Computed values

[r²SCAN on HSE06 geometries] Si (elemental silicon), Ge-N pair (Ge_{Si}–N_{Si}), charge 0, spin 1/2, about C3v symmetry, nucleus: Si with 4 Si at 2.35 to 2.36 Å, 7.8 Å from the atom with the most spin, mean of 3 alike (remark: sensitive to the k-mesh; rough, as it's sensitive to the k-mesh; the isotropic part lacks core polarization): isotropic ²⁹Si hyperfine coupling a = -5.82 MHz, axial ²⁹Si hyperfine coupling b (A∥ = a + 2b) = -0.27 MHz